LAK on r²SCAN geometries gives an In atom (with a share of the trapped electrons; neighbours O at 2.13, 2.21, 2.25, 2.55 and 2.56 Å; nearest metal Ga at 2.62 Å; 2.05 Å from the defect) at an O vacancy holding one H (charge -1; as H on metal; the missing O was bonded to 1 In, 1 Ga and 2 Zn; nearest metals Zn at 1.8 Å, In at 2.0 Å, Ga at 2.2 Å, Zn at 2.3 Å and In at 3.4 Å) in amorphous InGaZnO4 (cooled at 270 K/ps) (remark: such values missed their lab check, which had only other elements; a learned potential made the glass; it may ionize in a larger cell; metals trap two of the electrons, and in HSE06 such forms are almost never as stable as charge +1; includes a lasting rearrangement of the glass) a QCC C_Q for In-115 of -428 MHz and a ηQ of 0.17.